First-principles data

Crystal & Symmetry & Functional & Result \\
\hline
Sr$_2$Cu$_2$In & Immm & PET-OMat-S (machine-learned potential) & arithmetic mean of the Voigt and Reuss shear moduli 17.24 GPa; VRH-averaged elastic modulus E 44.46 GPa; ν$_H$ 0.290; polycrystalline longitudinal sound velocity 3.306 km/s; aggregate shear-wave velocity V$_S$ 1.799 km/s; elastic Debye temperature θ$_D$ 201.7 K \\
CuTl$_3$P$_2$Te$_2$ & P-4m2 & PET-MAD-S 1.6 (machine-learned potential) & arithmetic mean of the Voigt and Reuss shear moduli 19.68 GPa; VRH-averaged elastic modulus E 52.13 GPa; C$_{11}$ 80.51 GPa; C$_{12}$ 25.79 GPa; C$_{13}$ 42.21 GPa; C$_{33}$ 64.79 GPa \\